Crystal	Space group	System	Functional	Remark	Result
MnP-type PdSi	Pnma	(110) surface, 5.8 Å film	HSE	-	electronic DOS in a window of about ±0.2 eV centered on the Fermi energy 0.320 states/eV per atom
tetragonal Pd4Ni(001) slab	I4/mmm, tetragonal	9.3 Å thick film	vdW-DF-cx	-	electronic DOS in a window of about ±0.2 eV centered on the Fermi energy 1.625 states/eV per atom; spin polarization near the Fermi level -36.95 %; maximum site-projected spin moment 0.859 Bohr magnetons
tetragonal ordered PdGe0.5Si0.5	P4mm, tetragonal	-	GGA-PBEsol	-	electronic DOS in a window of about ±0.2 eV centered on the Fermi energy 0.251 states/eV per atom; mean magnitude of the group velocity on the Fermi surface 7.247 10⁵ m/s; G_VRH 48.37 GPa; Hill-averaged Young's modulus 131.6 GPa; C11 172.3 GPa; C12 156.1 GPa
Si5CGe4	Cm	(010) surface, 5.6 Å film	r²SCAN	-	electronic DOS in a window of about ±0.2 eV centered on the Fermi energy 0.204 states/eV per atom
ThAu2In	-	(110)-oriented film, ~12 Å thick, outermost Au replaced by Ag	HSEsol	-	electronic DOS in a window of about ±0.2 eV centered on the Fermi energy 0.392 states/eV per atom
La3RuIn	P63/mmc	(10-10) surface, 6.5 Å film	r²SCAN+rVV10	-	electronic DOS in a window of about ±0.2 eV centered on the Fermi energy 1.016 states/eV per atom
HfTiSi	-	(101)-oriented film, ca. 10 Å thick, in the ordered crystal's own setting, outermost Ti sites occupied by V	r²SCAN	doubtful	electronic DOS in a window of about ±0.2 eV centered on the Fermi energy 0.669 states/eV per atom; spin polarization near the Fermi level 4.98 %; maximum site-projected spin moment 2.255 Bohr magnetons
Co3B	Pnma	(100) surface, 10.2 Å film	r²SCAN+rVV10	-	electronic DOS in a window of about ±0.2 eV centered on the Fermi energy 0.761 states/eV per atom; spin polarization near the Fermi level -47.67 %; maximum site-projected spin moment 1.921 Bohr magnetons
tetragonal RuIrCu(101) slab	P4/nmm, tetragonal	10.4 Å thick film	r²SCAN+D3(BJ)-ATM	-	electronic DOS in a window of about ±0.2 eV centered on the Fermi energy 0.943 states/eV per atom
YRhZn	-	(10-10)-oriented film, ca. 12 Å thick, in the ordered crystal's own setting, outermost Rh sites occupied by Pd	HSE	doubtful	electronic DOS in a window of about ±0.2 eV centered on the Fermi energy 0.398 states/eV per atom
Ag5Al2	I4/mmm	-	GGA-PBEsol	-	electronic DOS in a window of about ±0.2 eV centered on the Fermi energy 0.243 states/eV per atom; C11 139.6 GPa; C12 98.95 GPa; C13 116.7 GPa; C33 103.7 GPa; C44 68.42 GPa
monoclinic PtTa2S2Se4	C2/m, monoclinic	nanosheet, 2L	r²SCAN+D3(BJ)	-	electronic DOS in a window of about ±0.2 eV centered on the Fermi energy 0.143 states/eV per atom
NbSn	Cmcm	(010) surface, 10.2 Å film	r²SCAN+SOC	-	electronic DOS in a window of about ±0.2 eV centered on the Fermi energy 0.764 states/eV per atom
MgYAuCu	F-43m	(110) surface, 4.7 Å film	GGA-PBEsol	-	electronic DOS in a window of about ±0.2 eV centered on the Fermi energy 0.955 states/eV per atom
tetragonal MnPd4(001) slab	I4/m, tetragonal	7.8 Å thick film	r²SCAN	not the ground state	electronic DOS in a window of about ±0.2 eV centered on the Fermi energy 0.788 states/eV per atom; spin polarization near the Fermi level -13.91 %; maximum site-projected spin moment 4.444 Bohr magnetons
TiFe2Rh	-	(110)-oriented film, thickness: approx. 8 Å	PBEsol+SOC	doubtful	electronic DOS in a window of about ±0.2 eV centered on the Fermi energy 0.769 states/eV per atom; maximum site-projected spin moment 2.831 Bohr magnetons; largest single-atom μ_orb (magnitude) 0.060 Bohr magnetons
monoclinic HfTiSe2Te2	Cm, monoclinic	-	rVV10	-	electronic DOS in a window of about ±0.2 eV centered on the Fermi energy 0.297 states/eV per atom
tetragonal Ir8Pt(101) slab	I4/mmm, tetragonal	6.9 Å thick film	GGA-PBEsol	-	electronic DOS in a window of about ±0.2 eV centered on the Fermi energy 1.385 states/eV per atom
WRhPt	Imm2	(010) surface, 9.7 Å film	BLYP	-	electronic DOS in a window of about ±0.2 eV centered on the Fermi energy 1.098 states/eV per atom
tetragonal Cr3Ru(110) slab	P4/mmm, tetragonal	4.0 Å thick film	r²SCAN+rVV10	doubtful: the run may have ended in a false, metastable or unconverged electronic or spin state	electronic DOS in a window of about ±0.2 eV centered on the Fermi energy 1.248 states/eV per atom; spin polarization near the Fermi level 65.04 %; maximum site-projected spin moment 3.299 Bohr magnetons
ScCo6Ge6	P6/mmm	(10-11) surface, 11.3 Å film	LDA	-	electronic DOS in a window of about ±0.2 eV centered on the Fermi energy 0.718 states/eV per atom
rhombohedral MoSiC2	R3m, rhombohedral	-	LDA	-	electronic DOS in a window of about ±0.2 eV centered on the Fermi energy 0.394 states/eV per atom; mean magnitude of the group velocity on the Fermi surface 3.054 10⁵ m/s
ScPtAgIn	-	(110)-oriented film, ~12 Å thick, outermost Ag replaced by Li	GGA-PBEsol	-	electronic DOS in a window of about ±0.2 eV centered on the Fermi energy 0.557 states/eV per atom
tetragonal Ti3Ru2	P4/mmm, tetragonal	-	GGA-PBEsol	-	electronic DOS in a window of about ±0.2 eV centered on the Fermi energy 0.614 states/eV per atom; G_VRH 98.18 GPa; Hill-averaged Young's modulus 252.3 GPa; C11 388.6 GPa; C12 108.7 GPa; C13 115.9 GPa